Simulation summary

Crystal  Symmetry  Case  Method  Remark  Result
clean (110) surface of molybdenum  -  bis(acetylacetonato)dioxomolybdenum adsorbed on a full inhibitor layer of acetic acid (bound by AcOH → C2H3O* + O* + ½ H2; 3.9 per nm²), 1.54 nm² supercell  transition-state theory on optB88-vdW//r²SCAN+rVV10  not checked against measurements; with estimated vibrations  Arrhenius E_des for intact molecular desorption at 250 °C 2.85 eV; log10(k_des/s⁻¹) for molecular desorption at 150 °C -11.8; log10(k_des/s⁻¹) for molecular desorption at 250 °C -5.3; log10(k_des/s⁻¹) for molecular desorption at 350 °C -0.9
Ni(CO)2⁻ formation through loss of neutral NH3 in DEA to gaseous Ni(CO)2(NH3)  -  -  ωB97M-V//ωB97X-D3(BJ)  not checked against measurements; the double hybrid and the other functionals disagree  thermochemical threshold at 0 K 0.42 eV
β-Si3N4(0001) with 6.0 NH2 and 6.0 NH per nm²  -  N atom (in C6H19HfN4; bonded to 2 C and Hf; one of 2 alike) of the adsorbed product of the step N-Hf(NEtMe)3* + N2H4 → N-Hf(NEtMe)2(NHNH2)* + HNEtMe (earlier: Hf(NEtMe)4 binds at N-H and loses NEtMe as HNEtMe), coverage 0.67 per nm²  PBEsol ΔSCF on r²SCAN+rVV10 geometries  its lab check passed, but had no case like this; the product may have lower forms  N 1s BE (vs. E_vac of the adsorbate-free surface, one-point calibration to experiment) 401.43 eV; N 1s binding energy shift relative to the substrate peak 0.88 eV
Zr substituting for one Si atom at a depth of 3.0 Å in Si-terminated NiSi2(111)  -  -  r²SCAN+rVV10 on rescaled rev-vdW-DF2 geometries  the same calculation in rev-vdW-DF2 missed its lab check on pure metals  substitution energy E_sub (Zr on the Si site, elemental solid reference states) 0.04 eV; E_seg (vs. equivalent site 4.6 Å deep, negative when this site is preferred) -0.39 eV
amorphous InGaZnO4 (cooled at 270 K/ps)  -  O atom (neighbours Zn at 1.91 Å (which has 4 O), Zn at 1.95 Å (3 O), Zn at 2.05 Å (4 O), In at 2.23 Å (5 O); 2.68 Å from the defect) at an O vacancy (charge 0; the missing O was bonded to 2 In, 1 Ga and 1 Zn; nearest metals Ga at 1.6 Å, In at 1.9 Å, Zn at 2.0 Å, In at 2.3 Å and In at 3.6 Å), 1 eV broadening, energy scale calibrated to ZnO's measured peak  r²SCAN with a full core hole  such values missed their lab check; a learned potential made the glass  O K-edge onset energy (σ = 0.25 Mb) 532.09 eV; center of gravity of the O K-edge absorption from 528 to 548 eV 538.39 eV; 1st peak energy in O K-XANES (of 2 peaks) 535.3 eV; hν at the 2nd of 2 O K-edge absorption maxima 546.6 eV
transition state of the gas-phase protolysis Ru(C2H5)Cp(CO)2 + CH3OH → Ru(C2H5)(CH3O)(CO)2 + CpH  -  singlet reaction channel  ωB97X-D3(BJ)  -  H-C distance (forming bond) 1.33 Å; Mayer bond order of the forming H-C bond 0.55
gas-phase dissociative ionization e⁻ + SnCl2(OtBu) → SnCl2⁺ + OtBu + 2 e⁻  -  -  B2GP-PLYP-D3(BJ)//ωB97X-D3(BJ)  not checked against measurements  thermochemical threshold at 0 K 11.43 eV
dissociative ionization of gas-phase TiCl(OH) by electron impact to give Ti(OH)⁺ + Cl + 2e⁻  -  -  CCSD(T)//ωB97X-D3(BJ)  not checked against measurements  thermochemical threshold at 0 K 11.83 eV
gaseous TaO(OH)3  -  name: trihydroxooxotantalum  ωB97X-D3(BJ)  -  minimum Ta–O distance between central atom and ligand 1.720 Å; maximum centre-to-ligand Ta–O distance 1.912 Å; smallest oxygen–tantalum–oxygen angle 109 degrees; largest O–Ta–O bond angle 110 degrees
reaction of adsorbed H2O with adsorbed Cl to form adsorbed HCl and adsorbed OH on the Al-terminated (100) facet of RuAl  -  -  harmonic transition-state theory on RPBE//rev-vdW-DF2  -  log10 kb (s⁻¹ per site, unit coverages) at 300 °C 12.4
RhF5* ⟶ RhF4* + F* at the Si-terminated (011) facet of RhSi (MnP structure type, lattice constants b < a < c)  -  -  RPBE//rev-vdW-DF2  the saddle is mainly another motion than the bond's breaking; further bonds break past the saddle  activation energy (Ea) relative to the adsorbed reactant state 0.08 eV
cubic yttrium oxide  -  Nb_Y, Wyckoff 8a site, 6-fold coordinated by O, mean neighbour distance 2.28 Å  HSE06  a further charge may be stable  highest stable charge state 2 e; minimum stable charge q_min -1 e
the aqueous cleavage of the Si-O bond of Si-OH at a corner of the cage Si4O6, whose other corners bear H (a cluster model of SiO2) by HF with H3O⁺  -  3 further explicit waters, etchant at 1 mol/L, its parts already together, associative path  ωB97M-V/SMD//B3LYP-D4  this method missed its lab check; in ωB97M-V/SMD it lies below a neighboring minimum, so is no barrier from that side  ΔG of TS2 vs. separated reactants (H transfer, 25 °C) 34.6 kJ mol⁻¹
Si(111) with a single hydrogen atom chemisorbed on each first-layer silicon atom  -  etch step (*Si)3Si(OH) + H2O(g) + H2O(g) → (*Si)2Si(OH)2 + *SiH + H2O(g) (H2O breaking the Si-Si back bond, with a second H2O as the proton's relay), 1.15 nm² surface cell  HSE06-D3(BJ)//r²SCAN+rVV10 with a CCSD(T) cluster correction  r2SCAN+rVV10 missed its lab check on barriers  forward barrier from the adsorbed state 2.82 eV; energy of the transition state with respect to the infinitely separated reactants 2.06 eV; Ea,rev (from adsorbed products) 2.30 eV
HZO (HfZrO4)  Pc  Mn_Hf, ordered alloy, ground-state structure in each charge state  DD-r²SCAN  the supercell may bias an open shell's anisotropy; not checked against measurements  minimum principal component of the elastic dipole tensor for q = 0 (positive = expansive) -11.3 eV; second-largest principal component of the elastic dipole tensor for charge state 0 (positive if the defect expands the lattice) -5.7 eV; largest principal value of the elastic dipole tensor in charge state 0 (positive for lattice expansion) 2.6 eV
gas-phase reaction Sn(dmamp)2 + HF → SnF(dmamp) + Hdmamp  -  dmamp: 1-dimethylamino-2-methyl-2-propoxo  PBE0-D3(BJ)  -  size of the imaginary frequency along the reaction coordinate at the transition state 137 1/cm; breaking F-H bond length in the transition state 1.308 Å; breaking Sn-O bond length in the transition state 2.350 Å; forming O-H bond length in the transition state 1.064 Å; forming Sn-F bond length in the transition state 2.440 Å